First-principles data

Compound  Space group  Case  Functional  Remark  Result
monoclinic strontium tungsten oxide  C2/c  Si incorporated on the W sublattice, 1 in 4  DFT (r2SCAN)  -  net μ_spin per cell 2 μ_B; maximum site-projected spin moment 0.482 μ_B
monoclinic LiFeAl2O6  C2/m  Ru incorporated on the Fe sublattice, 1 in 5  DFT (PBEsol)  not the ground state  net μ_spin per cell 14.99 μ_B; maximum site-projected spin moment 2.317 μ_B
TeO2  P212121  Ni substituting for Te, 25% Ni  DFT (r2SCAN)  -  net μ_spin per cell 2 μ_B; maximum site-projected spin moment 1.657 μ_B
CsK2Br3  Immm  neutral Br vacancy (site 2 of 2), 30-atom cell  DFT (r2SCAN)  -  net μ_spin per cell 1 μ_B; maximum site-projected spin moment 0.024 μ_B
trigonal KNaTeBr6  P312  neutral vacancy on the Br sublattice, 27-atom cell  PBEsol+SOC  -  net μ_spin per cell 0.990 μ_B; maximum site-projected spin moment 0.326 μ_B; maximum absolute local orbital moment 0.024 μ_B
rhombohedral Y2Sc2GaN5  R3m  C incorporated on the N sublattice (next to 3 Ga and 3 Y), 1 in 15  DFT (r2SCAN)  -  net μ_spin per cell 1 μ_B; maximum site-projected spin moment 0.464 μ_B
rhombohedral calcium hexafluoroplatinate(IV)  R-3  Ga incorporated on the Pt sublattice, 1 in 4  DFT (r2SCAN)  -  net μ_spin per cell 1 μ_B; maximum site-projected spin moment 0.148 μ_B
InGa2Al5N8  Pmm2  neutral Al vacancy (site 3 of 4), 32-atom cell  PBEsol+SOC  doubtful  net μ_spin per cell 0.392 μ_B; maximum site-projected spin moment 0.044 μ_B